{"formula": "Mg-Al compound Mg5Al3", "sg": "Amm2, orthorhombic", "xc": "r2SCAN meta-GGA", "remark": "doubtful: it includes the strain energy of another functional's geometry", "mixing energy relative to Mg and Al in the P63/mmc structure [meV atom⁻¹]": 12.01}